| crystal | symmetry | theory | CBM effective mass [m₀] |
|---|---|---|---|
| Li2PdS2 | Immm | r²SCAN | 0.42 |